* wurtzite silicon carbide, -0.5% uniaxial deformation along [0001]: r2SCAN mean transverse strain 0.037 %
* In2Al3As4Sb (R3m), -0.8% uniaxial deformation along [11-20]: PBEsol mean transverse strain 0.212 %
* titanium disulfide (P63/mmc), -1% uniaxial deformation along [0001]: rVV10 mean transverse strain 0.090 %
* In2GaAl3N6 (indium gallium aluminum nitride) (P31m), +2.4% uniaxial deformation along [0001]: PBE mean transverse strain -0.492 %
* Ti6AlSiC4 (P-6m2), +1% uniaxial deformation along [1-100]: PBE mean transverse strain -0.198 %
* corundum-type lutetium sulfide, -2% uniaxial deformation along [11-20]: PBEsol mean transverse strain 0.738 %
* WMoN (tungsten molybdenum nitride) (I41md), +2% uniaxial deformation along [110]: PBEsol mean transverse strain -0.630 %
* BaSrHf2O6 (barium strontium hafnium oxide) (P4/mmm), -0.5% uniaxial deformation along [001]: r2SCAN mean transverse strain 0.096 %